Computed values

PBE+U predicts that KCr3Si2O9 (space group Cmcm) has a magnetization M of 0.0 μB per atom.
optB88-vdW gives Co2AgCu (space group P-6m2) (on the lattice of Co2AgAl) a magnetization M of 0.8 μB per atom.
DFT-LDA predicts that PdPt2Ni (space group Pmmm) has a magnetization M of 0.1 μB per atom.
PBE+U gives EuIrAs (space group P213) a magnetization M of 2.3 μB per atom.
r2SCAN meta-GGA predicts that RuCoAg2 (space group Fm-3m) has a magnetization M of 1.0 μB per atom.
DFT (PBE) predicts that CrTiNbN3 (space group P-3m1) (P-3m1-type order, 0% pairs of dissimilar atoms) has a magnetization M of 0.4 μB per atom.
PBE+U gives Hg2Cr2OF6 (space group I41/amd) a magnetization M of 0.0 μB per atom.
r2SCAN meta-GGA predicts that Cs2V2O5F2 (space group C2/c) has a magnetization M of 0.0 μB per atom.
r2SCAN meta-GGA gives RbCo2F5 (space group Imma) a magnetization M of 0.0 μB per atom.
r2SCAN meta-GGA gives CoCu (space group Cmmm) (at p = 20 GPa) a magnetization M of 0.8 μB per atom.
DFT (PBE) predicts that RuIr2Co (space group C2/m) (biaxial ε_∥ = +1.6%, (001) plane) has a magnetization M of 0.4 μB per atom.
HSE06 hybrid DFT predicts that a sheet of VBr3 has a magnetization M of 0.5 μB per atom.
WC gives Y2Fe17C3 (space group R-3m) a magnetization M of 1.4 μB per atom.
HSE06 hybrid DFT predicts that Ba2FeNbO6 (space group P4/mmm) (+3% biaxial strain in the (001) plane) (remark: not the ground state) has a magnetization M of 0.5 μB per atom.
DFT (PBEsol) predicts that FeSi-type manganese monosilicide (+2% [110] uniaxial strain) has a magnetization M of 0.5 μB per atom. In the lab, unstrained MnSi (P213) shows a saturation moment per atom of 0.2 μB (magnetization measurement).
DFT (PBE) gives Cu2Co2AsSb (space group P4mm) (-0.75% uniaxial strain along [110]) a magnetization M of 0.1 μB per atom.
PW91 gives VFeC (space group P3m1) (+0.8% [0001] uniaxial strain) a magnetization M of 0.4 μB per atom.
DFT (PBEsol) predicts that Mn3CoNi2P3 (space group Amm2) has a magnetization M of 0.9 μB per atom.
DFT (PBE) predicts that Fe3CoPd3Ni5 (space group Pmm2) has a magnetization M of 1.3 μB per atom.
DFT-LDA predicts that CrNb2N3 (space group I4/mmm) (remark: not the ground state) has a magnetization M of 0.4 μB per atom.
optB86b-vdW+U gives DyTlSeTe (space group R3m) a magnetization M of 1.2 μB per atom.
DFT (PBEsol) predicts that MnVAs2 (space group P-3m1) (on the lattice of MnVSb2) has a magnetization M of 1.3 μB per atom.
HSE06 hybrid DFT gives Ba2LiOsO6 (space group Fm-3m) a magnetization M of 0.0 μB per atom.
revPBE predicts that La4Ni3O8 (space group I4/mmm) (+2% biaxial strain in the (001) plane) has a magnetization M of 0.1 μB per atom.
AM05 predicts that Fe4InAlB4 (space group Cmmm) (remark: not the ground state) has a magnetization M of 0.5 μB per atom.
AM05 gives CrNiO2 (space group P3m1) a magnetization M of 1.1 μB per atom.
DFT (PBEsol) gives Mn3Co3Ge2 (space group Amm2) a magnetization M of 1.0 μB per atom.
DFT (PBEsol) predicts that Ni6MnS8 (space group Fm-3m) has a magnetization M of 0.2 μB per atom.
DFT (PBE) predicts that Mo4FeCoB4 (space group P4/m) (-2% biaxial strain in the (110) plane) has a magnetization M of 0.2 μB per atom.
PBE+U predicts that copper peroxide (space group Fd-3m) (at p = 4 GPa) has a magnetization M of 0.3 μB per atom.
r2SCAN meta-GGA predicts that Li2MnCr3O8 (space group P63mc) has a magnetization M of 0.8 μB per atom.
DFT (PBEsol) predicts that Co2Cu2InAl (space group P-6m2) has a magnetization M of 0.3 μB per atom.